DFT results

Q: What does RPBE give for the (001) surface of Ti3GaGe2Sb2Te in P-4m2 (slab: large)?
A: The ΔE_Cl (RPBE) is 0.26 eV.